| crystal | system | functional | remark | interatomic distance from the attacked Zn center to the leaving-group O [Å] | d(Zn–N) between the attacked atom and the N from the molecule [Å] | distance between the attacking molecule's nitrogen and the transferring hydrogen [Å] | distance d(O–H) between the leaving and transferred atoms [Å] |
|---|---|---|---|---|---|---|---|
| a-Zn2SiO4 | reaction Zn-O + NH3 → Zn-NH2 + H-O of one molecule with one Zn-O bond, transition state, typical 2.07 Å bond, attacked Zn [4 O], leaving O [1 Si, 3 Zn, 98°, 113° and 121° to the bond] | r²SCAN+rVV10 | a learned potential made the glass; other bonds change too | 3.52 | 2.48 | 1.56 | 1.06 |